Calculated properties

According to r2SCAN on r2SCAN+rVV10 geometries, a C atom (bonded to 2 H, N and C) of intact adsorbed (3-dimethylaminopropyl)dimethylindium on amorphous InGaZnO4 with 6.9 OH per nm² (coverage 0.86 per nm²) (remark: one small patch, and a learned potential made the glass; the surface is metastable, as it has a lower form; partly dissociated, with a bond stretched by over 18%; a bond of the surface opens) has a Bader effective charge of carbon in the ground state of 0.28 e, a Q_Bader of C (final state, incl. core-hole charge) of -0.76 e and a core-hole-induced increase in the adsorbate's Bader electron count (overestimates CT) of 0.12.